Computed values

TaNbTe8 (space group P422), (100) surface, 19.4 Å film by GGA-PBEsol -> avg. NN distance r_NN 2.865 angstrom, film thickness t from the outermost nuclear positions 17.21 angstrom, minimum nearest-neighbour distance 2.842 angstrom